Calculated properties

amorphous SiO2 with 4.1 OH per nm², reaction Hacac → acac* + H* (by O-H scission, opening one of the surface's Si-O bonds; Hacac = acetylacetone (enol)), 1.45 nm² cell by r2SCAN+rVV10 (remark: this method missed its lab check on barriers; one patch of a glass that a learned potential made; the slab has a lower form) -> activation energy from the adsorbed state 1.42 eV, transition-state level, with the zero of energy at the separated reactants 0.27 eV
clean Si(001)-2×1, strained by +3.0% in its plane, reaction SiH4(g) → SiH3* + H* (dissociative adsorption) at the two atoms of one dimer (bare Si and bare Si), 2.51 nm² cell by r2SCAN+rVV10 (remark: this method missed its lab check on barriers) -> activation barrier relative to the adsorbed state 0.16 eV, ΔE‡ measured from the infinitely separated reactants -0.24 eV, activation energy of the reverse reaction 2.10 eV